Calculations on Ba$_{2}$Pd$_{2}$Cu (#15) with r²SCAN yield a mean Bader charge on barium atoms of 1.14 e, a mean Bader charge on palladium atoms of -0.94 e and a mean Bader charge on copper atoms of -0.40 e. Calculations on FeCu$_{3}$ (#166) with r²SCAN yield a mean Bader charge on iron atoms of 0.17 e and a mean Bader charge on copper atoms of -0.06 e.